Calculated properties

Task: estimate the DLPNO-CCSD(T)/CBS//B3LYP-D4 plus ωB97M-V/SMD solvation result for the aqueous-phase reaction SiH2(GeH3)-OH + OH⁻ breaking the Si-O bond (cluster model of SiGe) (extra explicit waters: 3, etchant: 1 M, mechanism: associative) (remark: this method missed its lab check; the change with temperature is unreliable).
Answer: log10 of the pseudo-first-order Eyring rate constant per bond in s⁻¹ at 80 °C and 1 mol/L etchant 2.9

Task: estimate the ωB97X-D3(BJ) result for the reactant-side complex (gas-phase protolysis, In(CH3)3 + CH3SH → In(CH3S)(CH3)2 + CH4) (in the singlet electronic state).
Answer: H–C separation for the bond created by the reaction 3.40 Å and H-C MBO (bond formed on reaction) 0.00

Task: estimate the HISS result for a substitutional Mn impurity at the In site in bixbyite In2O3 [Ia-3, cubic] (In site, CN = 6 (O), d_avg = 2.18 Å, M = 3 μB (q = +1), 4 μB (q = 0), metastable at q = 0) (remark: the host also self-traps holes; such values missed their lab check).
Answer: luminescence band width at 0 K for capture of a hole by the defect with charge 0 0.50 eV

Task: estimate the PBEsol on r2SCAN geometries result for a Sn interstitial defect in CNTi2 [I41/amd, tetragonal] (atomically ordered alloy) (remark: not checked against measurements; it pushes an atom of N off its site).
Answer: Sn defect formation energy (reference: elemental bulk Sn) 12.27 eV

Q: What does rev-vdW-DF2 give for the band of the symmetric B-Cl stretch of Cl bonded to B (mixed with the Si-B stretch of B bonded to two Cl and Si; the higher in wavenumber of 2 such; one mode per cell) at the reacting site after the step BCl3(g) → BCl2* + Cl* (at two bonded surface atoms (bare Si and bare Si)) on otherwise H-covered Si(110) (1.3 nm² cell) (remark: the product may have lower forms)?
A: The ⟨d⟩ of the stretching bonds is 1.757 Å.

Q: What does HSE06-D3//r2SCAN+rVV10 give for SiHCl3 adsorbed on hydroxylated rutile SnO2(110), with 4.7 terminal OH and 4.7 bridging OH per nm² (coverage 0.78 per nm², intact) (remark: not checked against measurements; depends on the slab's thickness)?
A: The adsorption energy, negative when adsorption is favourable is -0.58 eV.

Task: estimate the r2SCAN ΔSCF result for an In atom (with a share of the trapped electrons; neighbours O at 2.17, 2.20, 2.34, 2.41 and 2.56 Å; nearest metal In at 3.03 Å; 1.94 Å from the defect) at an O vacancy (charge 0; the missing O was bonded to 2 In, 1 Ga and 1 Zn; nearest metals In at 1.7 Å, In at 1.9 Å, Zn at 2.6 Å, Ga at 3.2 Å and Ga at 3.3 Å) in In-Ga-Zn oxide (amorphous, 5:1:3 metal atomic ratio) (remark: not checked against measurements; a learned potential made the glass).
Answer: core-electron binding energy shift ΔCEBE of In 3d from the In mean in the defect-free film -0.09 eV

Q: What does r2SCAN+rVV10 give for the reaction Ta-N + H2 → Ta-H + H-N of one molecule with one Ta-N bond in amorphous Ta3N5 (at one 2.2 Å bond picked for a low transition state and for a low product, with the attacked Ta bonded to 6 N, and the leaving N to 3 Ta at angles of 94° and 172° to the bond, in the product) (remark: a learned potential made the glass; other bonds change too; the attacked bond doesn't fully break)?
A: The Ta···N separation of the attacked centre and the leaving atom is 2.29 Å, the internuclear distance r between the target tantalum and the molecule's hydrogen atom that attacks it is 1.86 Å, the r(attacking H···transferred H) is 3.51 Å and the distance of the transferred hydrogen atom from the leaving nitrogen atom is 1.04 Å.

Q: What does r2SCAN give for a vacancy of O next to interstitial H in cubic Sc2O3 [Ia-3] (charge +1, atom: O with 4 Sc at 2.02 to 2.18 Å, 4.2 Å from the defect) (remark: the H fills the vacancy)?
A: The net Bader charge on O in the ground state is -1.36 e and the defect-induced change in the Bader charge on oxygen is 0.02 e.

Task: estimate the RPBE-D3//r2SCAN+rVV10 result for NH2 on 1 ML H-capped Ge(110) (one H atop each top Ge) (coverage 0.74 per nm², reacted: NH3 (with H from the surface, unbound)) (remark: not checked against measurements; other products may be lower).
Answer: reactive adsorption energy from the gas (negative if exothermic) -1.98 eV

Task: estimate the DD-PBE0 on HSE06 geometries result for a substitutional Fe impurity at the Al site in 2H-AlN (charge -1, spin 2, about Cs symmetry, nucleus: N with 3 Al at 1.84 Å and 1 Fe at 2.08 Å, 2.08 Å from the atom with the most spin).
Answer: isotropic hyperfine parameter A_iso of ¹⁴N 2.40 MHz, ¹⁴N anisotropic hyperfine constant b (A∥ = a + 2b) 0.51 MHz, ¹⁴N quadrupole coupling constant e²qQ/h -0.23 MHz and atomic spin population (Voronoi partitioning) 0.056 electrons

Task: estimate the r2SCAN result for the 12 O atoms (those within 4 Å of the defect) at an O vacancy (charge 0; the missing O was bonded to 2 Ga and 1 Zn; nearest metals Ga at 1.5 Å, Ga at 1.7 Å, Zn at 2.6 Å, Zn at 3.2 Å and Ga at 3.6 Å) in amorphous Ga-Zn-O with Ga:Zn = 2:1 (remark: not checked against measurements; a learned potential made the glass).
Answer: initial-state ⟨E_B(defect) − E_B(no defect)⟩ for the O 1s level of the same atoms 0.01 eV

Q: What does HSE06 give for a Ge dangling bond (backed by two Si and one Ge) with added F near the interface of SiO2 on relaxed Si0.75Ge0.25(001) (0.9 Å into the Si0.75Ge0.25 from interface 1) (remark: one site in one model; the passivant doesn't stay bonded at the defect; the defect moves or rebonds away from this site)?
A: The total spin magnetic moment (q = -1) is 1 Bohr magnetons, the F–Si bond length, the shortest bond of the F atom, in charge state -1 is 1.671 Å, the IAO charge of the F atom, charge state -1 is -0.58 e and the largest Hirshfeld atomic magnetic moment, on Ge, in charge state -1 is 0.56 Bohr magnetons.

Task: estimate the rev-vdW-DF2 result for SiHCl2 on Si-terminated Mo3Si(110) with 3.7 preadsorbed N(CH3)2 per nm² (1.35 nm² surface supercell) (remark: the search may have missed a lower arrangement of the layer).
Answer: shortest Si-Mo distance (adsorbate Si, surface Mo) 2.49 Å, shortest adsorbate-surface Si-Si bond length 2.72 Å, shortest H-Mo distance (adsorbate H, surface Mo) 1.84 Å, d(Cl–Si) in the adsorbate 2.16 Å and d(Si–H) in the adsorbate 1.69 Å

Q: What does HSE06-D3(BJ)//r2SCAN+rVV10 give for the etch step *HfF + HF(g) → *HfF-F + H (on 1 O), where F is shared with Hf (HF splitting its H-F bond; once the site has reacted with 1 HF) on bare a-HfO2 (surface unit cell of 1.19 nm²) (remark: not checked against measurements; one patch of a glass that a learned potential made)?
A: The energy barrier from the adsorbed state is 0.43 eV, the transition state energy with respect to the separated reactants is -0.09 eV and the barrier height for the reverse reaction is 0.28 eV.

Task: estimate the r2SCAN+rVV10 on r2SCAN geometries result for the recoil ejection of AlBr from the surface of initially bare Al(111), then modified (added Br: 3.6 per nm²) (kick along the outward normal to the group AlBr as a whole with ligands that it shared with its neighbours, which has 9 Al-Al and 1 Br-Al bonds to the surface and whose Al lies 2.66 Å below the highest atom, 0.83 nm² cell at 0 K) (remark: the same calculation in r2SCAN missed its lab check on differences between elements' cohesive energies).
Answer: frozen-fragment dissociation energy for loss of neutral AlBr 3.02 eV

Task: estimate the RPBE result for Ru at the Σ9 (114)[1-10] symmetric tilt grain boundary in bcc W (one solute atom per 0.85 nm²) (remark: only its sign in r2SCAN was checked against measurements).
Answer: change in ideal work of separation per segregant atom, Rice-Wang thermodynamic model, segregant at its most favourable site on either fracture surface (negative if embrittling) -0.28 eV

Task: estimate the r2SCAN result for W_Ga defect near the interface between amorphous Al2O3 and the amorphous InGa3Zn2O8 beneath it (depth in a-InGa3Zn2O8 = 0.6 Å, relative to interface 1) (remark: one site in one model; one charge is only metastable; includes a wider rearrangement of the stack; an unsure charge correction).
Answer: thermodynamic charge-state transition energy (+3/+2) measured from the valence band top of amorphous InGa3Zn2O8 4.24 eV and thermodynamic charge-state transition energy (+3/+1) measured from the valence band top of amorphous InGa3Zn2O8 3.20 eV

Task: estimate the harmonic transition-state theory on r2SCAN+rVV10//rev-vdW-DF2 result for the dissociation of adsorbed CH3CH2OH into adsorbed CH2CH2OH and H on Pt(111) (remark: the same calculation in rev-vdW-DF2 missed its lab check on barriers).
Answer: log10 k_f(200 °C) in s⁻¹ 5.8, log10 k_f(300 °C) in s⁻¹ 6.9, log10 k_f(400 °C) in s⁻¹ 7.6, log10 of the reverse rate constant in s⁻¹ at 300 °C, per site at unit coverages 4.6 and common logarithm of the reaction probability per molecule striking the surface from the gas at 300 °C -2.1

Task: estimate the BEEF-vdW on rev-vdW-DF2 geometries result for an ordered monolayer of the aminosilane C14H16F17NSi (O-H* + R-SiMe2(NMe2) → O-SiMe2R* + HNMe2, R = 1H,1H,2H,2H-perfluorodecyl) on 4H-SiC(0001) surface with 1 ML OH (one per outermost Si atom) (2.44 molecules/nm², 1 per cell) (remark: this kind of calculation missed its lab check; on the hexagonally stacked one of this polytype's two terraces; such changes were mostly too negative; the uncoated slab has two close forms, which differ in work function).
Answer: coating-induced work function change Δφ from the vacuum level shift under flat-band conditions 0.48 eV

Task: estimate the HSE06 result for Ta on Ba's site in rhombohedral BaTiO3 [R3m] (with the pure elements as reservoirs) (remark: a hybrid suits this metal reservoir poorly; not checked against measurements).
Answer: energy of defect formation with the Fermi level at the gap centre 0.68 eV, stable charge state q at midgap E_F 3 e, formation energy in the +3 charge state with the Fermi level at the valence band maximum -5.55 eV and formation energy in the +2 charge state with the Fermi level at the valence band maximum -2.28 eV

Task: estimate the r2SCAN-D4/SMD//B3LYP-D4 result for HF-induced Si–Si bond breaking in the water-solvated silicon model cluster SiF3-SiF3 (extra explicit waters: 3, etchant: 1 M, mechanism: associative) (remark: this method missed its lab check; the change with temperature is unreliable; rough, as its top isn't a saddle).
Answer: log10 of the pseudo-first-order Eyring rate constant per bond in s⁻¹ at 80 °C and 1 mol/L etchant 1.2

Task: estimate the LAK on r2SCAN geometries result for the nearest metal to an H on metal at an O vacancy holding two H (charge 0) in amorphous In-Ga-O with In:Ga = 3:1 (remark: such values missed their lab check; a learned potential made the glass).
Answer: ⁷¹Ga QCC magnitude (C_Q), avg. of 9 sites where the metal is Ga 21.5 MHz, smallest magnitude of the ⁷¹Ga quadrupole coupling constant C_Q over 9 sites where the metal is Ga 12.2 MHz, absolute ⁷¹Ga C_Q (highest of 9 sites where that metal is Ga) 34.3 MHz, site-to-site variation (1σ) in the magnitude of the ⁷¹Ga nuclear quadrupole coupling constant C_Q among 9 gallium sites 8.2 MHz, mean abs. C_Q(⁷¹Ga), 6 GaO_3H_1 sites 19.7 MHz and mean abs. C_Q(⁷¹Ga), 3 GaO_4H_1 sites 25.0 MHz

Q: What does ωB97M-V//ωB97X-D3(BJ) give for gaseous SbMe2(NHtBu) (name: (tert-butylamido)dimethylantimony)?
A: The N(2p) character of the hole left by vertical ionisation is 71 %, the C(2p) character of the hole left by vertical ionisation is 15 %, the Sb(5p) character of the hole left by vertical ionisation is 4 % and the hole-orbital RMS radius (vertical ionisation) is 1.7 Å.

Q: What does r2SCAN+rVV10 give for Mn_2/NH-TiN(111) (full NH layer on the next N sites) (remark: an idealized termination; this method missed its lab check; reactions weren't searched for, so a lower one may exist)?
A: The energy difference E(surface bonds broken) − E(lowest intact form) is -1.44 eV.

Q: What does r2SCAN+rVV10 give for a bilayer of GaSe-type Ga2SeTe (Te-Ga-Ga-Se from the bottom) on ZrSe2 sliding from AbC AccA to AbC BaaB stacking (stacking notation starts at the bottom, capitals mark anions, common in-plane lattice imposed on the layers) (remark: not checked against measurements; rough, as the gap is nearly or fully closed)?
A: The change in electrostatic potential difference across the slab (vacuum above minus vacuum below) is -75.3 mV, the switchable P_2D (half the absolute change in vertical dipole per area) is 0.333 pC/m, the interlayer binding energy (in AbC AccA stacking) is 16.84 meV/Å², the sliding barrier height leaving AbC AccA stacking is 25.76 meV per unit cell, the sliding barrier normalized by interface area, starting from AbC AccA stacking is 2.002 meV/Å² and the sliding barrier per unit cell out of AbC BaaB stacking is 5.27 meV per unit cell.

Task: estimate the r2SCAN result for an O atom (bonded to 2 In and 1 Ga; 3.18 Å from the defect) at an O vacancy (charge 0; the missing O was bonded to 2 In and 2 Ga; nearest metals In at 2.0 Å, Ga at 2.0 Å, Ga at 2.4 Å, In at 2.9 Å and In at 3.4 Å) in amorphous In-Ga-O with In:Ga = 1:1 (remark: such values missed their lab check; a learned potential made the glass).
Answer: oxygen-17 quadrupolar coupling C_Q 5.46 MHz and quadrupolar asymmetry 0.21

Q: What does rev-vdW-DF2 give for an ordered monolayer of the sulfonic acid C12H26O3S (R-SO3H → RSO3* + H*, R = dodecyl, H* on a surface anion) on bare tetragonal SrTiO3(001), SrO-ended (2.2 molecules/nm², 2 per cell) (remark: this kind of calculation missed its lab check)?
A: The height of the monolayer's topmost atom above that of the uncoated surface, excluding hydrogen atoms is 9.4 Å.

Task: estimate the HSE06 result for V_O + N near the interface of a-SiO2 on a-InGaZnO4 (model 2) (depth in a-InGaZnO4 = 0.5 Å, relative to interface 2) (remark: one site in one model; shallow levels aren't counted; includes a wider rearrangement of the stack; a more oxidized form may be more stable; a charge that is stable in HSE06 wasn't tried in r2SCAN).
Answer: q(E_F = E_VBM), a-InGaZnO4 5 e

Q: What does G0W0@ωB97X-D3(BJ)//ωB97X-D3(BJ) give for gaseous Zn(NMe2) (name: (dimethylamido)zinc) (remark: not checked against measurements)?
A: The binding energy of occupied level 7 counted down from the HOMO, degenerate levels counted once is 13.5 eV, the binding energy of occupied level 8 counted down from the HOMO, degenerate levels counted once is 14.6 eV, the binding energy of occupied level 9 counted down from the HOMO, degenerate levels counted once is 15.1 eV, the binding energy of occupied level 10 counted down from the HOMO, degenerate levels counted once is 15.3 eV, the binding energy of occupied level 11 counted down from the HOMO, degenerate levels counted once is 15.4 eV and the binding energy of occupied level 12 counted down from the HOMO, degenerate levels counted once is 16.9 eV.

Task: estimate the transition-state theory with Eckart tunneling on PBE0-D3(BJ)//ωB97X-D3(BJ) result for the gas-phase insertion Pt(MeCp)(CH3)3 + SiHCl → Pt(SiHClCH3)(MeCp)(CH3)2 (remark: the same calculation in ωB97M-V missed its lab check on rates; may be far slower at low pressure).
Answer: log10 of the high-pressure-limit rate constant (cm³ molecule⁻¹ s⁻¹) at 100 °C -14.9, log10 of the high-pressure-limit rate constant (cm³ molecule⁻¹ s⁻¹) at 200 °C -15.1, log10 of the high-pressure-limit rate constant (cm³ molecule⁻¹ s⁻¹) at 300 °C -15.1 and log10 of the high-pressure-limit rate constant (cm³ molecule⁻¹ s⁻¹) at 400 °C -15.1

Task: estimate the PBEsol result for an anatase cell of 16 TiO2 units in which indium replaces 1 of the titanium atoms and chlorine replaces 1 of the oxygen atoms (most favorable arrangement found, cell and ions relaxed, space group Pm, axes referred to ideal anatase, a ≤ b) (remark: not checked against measurements; the cell is polar, so this may be a frozen ferroelectric's response; includes local shifts around the defects).
Answer: ionic polarization calculated from formal charges 6.0 μC/cm2